| formula | space group | system | method | remark | work function [eV] | experiment |
|---|---|---|---|---|---|---|
| orthorhombic MgZrRh | No. 62 | (100) slab, film thickness 11.1 Å | OFR2 | - | 3.69 | - |
| tetragonal MgNi2Al | No. 123 | (110) slab, film thickness 8.1 Å | HSEsol | - | 4.36 | - |
| tetragonal BaNiGa3 | No. 107 | (100) slab, film thickness 6.6 Å | GAM | - | 3.17 | - |
| trigonal MnSeTe | No. 156 | freestanding sheet, layer number N = 1 | rVV10 | doubtful | 4.61 | - |
| δ-PtBi2 | - | (110) slab, film thickness 8.6 Å | PBEsol | - | 4.23 | - |
| rhombohedral La2YSc | No. 160 | (11-20) slab, film thickness 7.0 Å | r2SCAN | - | 2.81 | - |
| NbW | P4/nmm | (001) surface, 6.5 Å film | r2SCAN+SOC | - | 3.88 | - |
| orthorhombic Ca2ScO3 | No. 71 | (001) slab, film thickness 4.9 Å | HSE06 | - | 3.08 | - |
| rhombohedral ordered AlP0.4As0.4Sb0.2 | No. 160 | (11-20) slab, film thickness 6.0 Å | PBEsol | doubtful | 5.15 | - |
| MoSi2-type Au2Al | I4/mmm | (100) surface, 10.0 Å film | MVS | - | 4.48 | - |
| Ir | P63/mmc | (0001) surface, 11.1 Å film | r2SCAN+SOC | - | 5.65 | Ir (Fm-3m): work function 5.27 eV (thermionic) |
| Zr2Nb2Pd | I4/mmm | (101) surface, 6.5 Å film | r2SCAN | - | 3.23 | - |
| orthorhombic HfTaW2Si2 | No. 42 | (110) slab, film thickness 8.7 Å | r2SCAN+SOC | - | 4.05 | - |
| monoclinic TiMo8 | No. 12 | (010) slab, film thickness 6.6 Å | PBEsol | - | 4.75 | - |
| monoclinic Zn2Ga2Al3 | No. 12 | (100) slab, film thickness 11.4 Å | HSE06 | - | 4.30 | - |
| La2IrGe | - | (100) film, about 11 Å thick (on the ordered crystal's own axes), with Sc for the outermost La | r2SCAN | - | 3.42 | - |
| orthorhombic MoCoP | No. 62 | (100) slab, film thickness 8.6 Å | LDA | - | 5.24 | - |
| trigonal ordered Ba0.5Sr0.5PdP | No. 164 | (11-20) slab, film thickness 8.3 Å | WC | - | 3.04 | - |
| tetragonal Zr2Ag3 | No. 139 | (110) slab, film thickness 4.7 Å | HSE06 | - | 3.84 | - |
| rhombohedral Ru2IrCo4 | No. 160 | (11-20) slab, film thickness 6.5 Å | optPBE-vdW | - | 4.74 | - |
| Ta2Fe3Co | - | film, in (10-10) orientation,, film thickness ~12 Å, plane indexed on the ordered lattice | r2SCAN | doubtful | 4.41 | - |
| tetragonal ordered W0.5Mo0.5Pd2 | No. 123 | (110) slab, film thickness 7.7 Å | r2SCAN | - | 4.60 | - |
| Cr4N | Fdd2 | (010) surface, 6.9 Å film | EV93 | - | 3.24 | - |
| tetragonal BaGa2Ge2 | No. 139 | (100) slab, film thickness 4.5 Å | r2SCAN | - | 3.58 | - |
| delafossite AgInO2 | No. 166 | (10-10) slab, film thickness 4.7 Å | r2SCAN | - | 5.58 | - |
| Fe7Ni2 | - | film, in (0001) orientation,, ~7 Å slab cut parallel to {111} of the cubic parent structure, with Mn occupying the outermost Fe sites | HISS | - | 3.31 | - |
| trigonal In3PAs2 | No. 164 | (10-10) slab, film thickness 3.4 Å | HSE06 | - | 4.40 | - |
| orthorhombic MgLa2 | No. 63 | (001) slab, film thickness 5.7 Å | HSE12s | doubtful: the cells may differ in a second way, such as a distortion that only some of them made, so their differences needn't come from the stated change | 3.19 | - |
| cubic Sc2RhZn | No. 225 | (110) slab, film thickness 9.2 Å | r2SCAN | - | 3.62 | - |
| Ba3SnN | P63/mmc | (11-20) surface, 15.1 Å film | HSE06 | - | 2.15 | - |
| monoclinic Ti2WCu4Al | No. 11 | (010) slab, film thickness 8.4 Å | AM05 | - | 3.50 | - |
| tetragonal CaNi4Ge6 | No. 121 | (100) slab, film thickness 9.4 Å | TM | - | 4.42 | - |